Calculated properties

Calculations on the Pt(111)/wz-Al0.67Sc0.33N(0001)/Pt(111) heterostructure under short-circuit conditions (8 cation planes thick, ordered alloy with zigzag chains of the rarer cation, fcc Pt strained to fit the film, abrupt single-domain model, polarized from bottom to top, with one added H atom in the top electrode, one per 55 Å², neutral cell) with spin-polarized r2SCAN+rVV10 on geometries relaxed without spin (remark: not checked against measurements) yield a formation energy of the added H (relative to H2 at 0 K, uncorrected) of 0.11 eV.